Compound & Space group & Case & Functional & Remark & Result & measured \\
\hline
Ti2GeO6 & P42/mnm & Bi substituting for Ti, 1 in 8 & rev-vdW-DF2 & doubtful: it includes the strain energy of another functional's geometry & energy of substitution 7.31 eV & - \\
Ir4SbAs3Te4 & P1 & - & HSE06 & - & cell volume per atom 20.2 Å³ per atom & - \\
Ba4Ca5 & I4/mmm & Sr substitutional on Ba (Sr_Ba), substitution level 1/12 & r²SCAN & - & cell length a 12.42 Å; lattice parameter c 6.147 Å; average bond length at the dopant site (12 nearest neighbors) 4.238 Å; per-atom volume change ΔV/V_0 -0.679 % & - \\
wurtzite magnesium telluride & - & Cr substitutional on Mg (Cr_Mg), substitution level 1/18 & HSE06 & - & calculated widest band gap in the vicinity of the Fermi level 1.664 eV; calculated energy gap between occupied and unoccupied states 1.664 eV; M_tot per cell 4 Bohr magnetons; maximum atom-resolved spin moment 3.787 Bohr magnetons & undoped MgTe (β, wurtzite, P63mc): band gap 3.49 eV (direct) \\
LiBaP & P-6m2 & La substitutional on Ba (La_Ba), substitution level 1/8 & HSE06 & doubtful: the moment doesn't fit the electron count, so bands are partly filled on this k-mesh & calculated widest band gap in the vicinity of the Fermi level 1.075 eV; calculated energy gap between occupied and unoccupied states 0.000 eV; M_tot per cell 0.750 Bohr magnetons; maximum atom-resolved spin moment 0.098 Bohr magnetons & - \\
SrMg5SeS5 & P1 & - & SCAN+rVV10 & doubtful: it includes the strain energy of another functional's geometry & ΔE_mix vs. C2/m SrMg5Se6 and C2/m SrMg5S6 6.837 meV atom⁻¹ & - \\
Cs2Rb2HgBi2 & R-3m & - & PBEsol & - & cell volume per atom 53.0 Å³ per atom & - \\
Cs2OsO2Cl4 (1 0 0) & I4/mmm & 10.8 Å thick film & HSE06 & - & surface energy 0.10 J/m^2 & - \\
Nb3Ru4In & R-3m & Zr substitutional on Nb (Zr_Nb) (8-fold site), substitution level 1/12 & PBEsol & - & density of states N(E) averaged over approximately E_F ± 0.4 eV 0.946 states/eV per atom & - \\
SnHgS2 & P-3m1 & (11-20) surface, 3.6 Å film & HSE06 & - & surface energy 0.09 J/m^2 & - \\
RbY2TlS4 & P-6m2 & - & PBEsol & without LO-TO splitting & maximum zone-center phonon frequency (no LO-TO splitting) 305 1/cm & - \\
MgTiGa2 & P4/mmm & Sn substitutional on Mg (Sn_Mg), substitution level 1/8 & LDA & - & density of states N(E) averaged over approximately E_F ± 0.4 eV 0.480 states/eV per atom & - \\